[DFT (r2SCAN)] MgTa₂N₄ in No. 92: formation energy = -1.27 eV atom⁻¹
[DFT (r2SCAN)] WNiB in No. 189: formation energy = -0.28 eV atom⁻¹
[r²SCAN+U] CrVO3 in R-3: modulus of rigidity = 109 GPa, modulus of elasticity = 281 GPa
[DFT (r2SCAN)] Sr₃RuSb₃ in No. 12: formation energy = -0.85 eV atom⁻¹
[r²SCAN+rVV10] Sc₂SnO₅ in No. 15: formation energy = -3.14 eV atom⁻¹
[DFT (r2SCAN)] Hf₄CrNi₃As₄ in No. 6 (remark: the magnetic order is undecided): total magnetic moment per atom = 0.00 μB/atom
[hybrid DFT (HSE06)] Zn₂Ge₄(NH₃)₄(CH₃)₄SeS₇ in No. 1: computed E_g = 3.65 eV
[DFT (r2SCAN)] W₃Mn₂B₄ in No. 44 (remark: the magnetic order is undecided): total magnetic moment per atom = 0.60 μB/atom
[DFT (r2SCAN)] Sr₃Tm₂Si₅ in No. 11: density ρ = 5.04 g cm⁻³, ΔE vs. competing phases = 53 meV per atom, DOS at E_F = 0.40 per eV per atom
[PBEsol+DMFT at 600 K with J = 0.44 eV and a fixed double counting, paramagnetic] ScCoPd₂ in No. 123, j: 0.44, double counting: fixed, bands: pbesol, kelvin: 600: energy gap from paramagnetic DMFT = 0.0 eV, DMFT quasiparticle mass enhancement m*/m_b = 1.91, linear specific-heat coefficient γ (DMFT, per f.u.) = 25.8 mJ/(mol K²), largest screened local moment along one axis from paramagnetic DMFT = 0.81 μB, largest equal-time local moment along one axis in DMFT = 1.47 μB
[r²SCAN+rVV10] DyAl₂PBr₆ in No. 13: average volume per atom = 31.2 Å³ per atom
[PBEsol+DMFT at 600 K with a fixed double counting] Hf2Zr2Mo3Mn5 in P-6m2, double counting: fixed, kelvin: 600: minimum of the magnetic-ion character at the VBM and at the CBM (DMFT, 0 if gapless or if the gap is set by a wide band) = 0.00 %
[DFT (r2SCAN)] Ba3Sr4La3Gd3NiTe12 in P1: density ρ = 5.68 g cm⁻³, ΔE vs. competing phases = 66 meV per atom, crystal binding energy relative to isolated atoms = 4.40 eV atom⁻¹, DOS at E_F = 0.25 per eV per atom
[DFT (r2SCAN)] TaMnCo2 in Fm-3m: density ρ = 11.16 g cm⁻³, ΔE vs. competing phases = -88 meV per atom, crystal binding energy relative to isolated atoms = 5.45 eV atom⁻¹, DOS at E_F = 0.49 per eV per atom
[r²SCAN+rVV10] GdIBr in R3m (remark: the magnetic order is undecided): largest atom-resolved magnetic moment = 7.35 μB, μ_0M_s = 0.94 T, energy of the lowest non-ferromagnetic order relative to the ferromagnetic state = 1 meV per magnetic atom
[r²SCAN+rVV10] ZnBeSe₂ in No. 115: total magnetic moment per atom = 0.00 μB/atom
[DFT (r2SCAN)] MoMnAl2Ge2 in C2: modulus of rigidity = 83 GPa, modulus of elasticity = 205 GPa
[r²SCAN+rVV10] CuIn₃Te₅ in No. 8: computed E_g = 0.36 eV
[DFT (r2SCAN)] (10-13) HgGaAsPo surface in No. 156: surface energy = 0.23 J/m²
[DFT (r2SCAN)] ReFePt₂ in No. 139 (remark: the magnetic order is undecided): total magnetic moment per atom = 0.66 μB/atom
[DFT (r2SCAN)] AuGeNbO5 in P-1: formation energy = -1.83 eV atom⁻¹
[DFT (r2SCAN)] (10-10) KLaAg₆Sc₃TaO₁₂ surface in No. 149 (remark: may be polar): surface energy = 0.87 J/m²
[DFT (r2SCAN)] MnRhCuAl2 in I4mm: bulk modulus B_0 = 136 GPa
[DFT (r2SCAN)] (10-10) Ti₃Cr₃Ge₂Si surface in No. 189: surface energy = 2.34 J/m²
[r²SCAN+rVV10] La₂PNSe₄ in No. 67: computed E_g = 0.00 eV
[r²SCAN+rVV10] YRhOsS₅ in No. 186: total magnetic moment per atom = 0.00 μB/atom
[r²SCAN+U] NaCu₃O₄ in No. 223: total magnetic moment per atom = 0.06 μB/atom
[r²SCAN+U] V2O2(AsO4) in P212121: bulk modulus B_0 = 125 GPa
[hybrid DFT (HSE06)] RbAgFeF6 in I-4m2: average volume per atom = 16.6 Å³ per atom
[r²SCAN+rVV10] Be₃Sb₂P₄ in No. 2: density ρ = 3.76 g cm⁻³, ΔE vs. competing phases = 68 meV per atom, crystal binding energy relative to isolated atoms = 3.72 eV atom⁻¹
[r²SCAN+rVV10] Fe₄CoNiPd₂Al₈ in No. 123: total magnetic moment per atom = 0.16 μB/atom
[r²SCAN+rVV10] GeSeS in No. 2: computed minimum direct band gap = 1.94 eV